Calculated properties

We ran DFT (r2SCAN) on interstitial O at the (131) twin boundary in C54 TiSi2 (most stable site, one solute atom per 0.73 nm², with a the shortest axis and c the longest) and found that its shortest O-Si distance from the solute is 1.77 Å, its shortest O-Ti distance from the solute is 2.05 Å, its net Bader charge of the O solute is -1.69 e and its Voronoi volume of the O solute is 9.5 Å^3.
We ran DFT (r2SCAN) on interstitial O atom at the (211) twin interface of WSi$_{2}$ (C11b) (site of lowest segregation energy, one solute atom per 0.85 nm²) and found that its shortest O-Si distance from the solute is 1.65 Å, its shortest O-W distance from the solute is 2.03 Å, its net Bader charge of the O solute is -1.71 e and its Voronoi volume of the O solute is 10.7 Å^3.
We ran DFT (r2SCAN) on interstitial O atom at the (211) twin interface of MoSi$_{2}$ (C11b) (site of lowest segregation energy, one solute atom per 0.85 nm²) and found that its shortest O-Si distance from the solute is 1.64 Å, its shortest O-Mo distance from the solute is 2.04 Å, its net Bader charge of the O solute is -1.71 e and its Voronoi volume of the O solute is 10.8 Å^3.
When interstitial O at the Σ9 (221)[1-10] symmetric tilt grain boundary in fluorite CoSi2 (site of lowest segregation energy, one solute atom per 1.27 nm²) is calculated with DFT (r2SCAN), the shortest O-Si distance from the solute is 1.72 Å, the net Bader charge of the O solute is -1.79 e and the Voronoi volume of the O solute is 13.4 Å^3.
When an interstitial O atom at the Ru(0001)/CoSi$_{2}$(111) coincidence interface with Si termination on the CoSi$_{2}$ side (most stable site, one solute atom per 0.86 nm², matched at 7:13 surface cells, rotated by 5.2°, Ru strained by 2% and 2%) is calculated with DFT (r2SCAN) (remark: an idealized interface, with no sites tried inside the Ru), the shortest O-Si distance from the solute is 1.68 Å, the shortest O-Co distance from the solute is 1.89 Å, the net Bader charge of the O solute is -1.63 e and the Voronoi volume of the O solute is 11.3 Å^3.